First-principles data

Formula; Symmetry; Theory; Calculated band gap [eV]
BaMnVF7; C2/c; HSE06 hybrid DFT; 3.38
AgNiCl2F3; C2/c; HSE06 hybrid DFT; 1.47
Na3FeO3; Cc; HSE06 hybrid DFT; 3.68
MgGa2HfO6; R3; r2SCAN meta-GGA; 4.40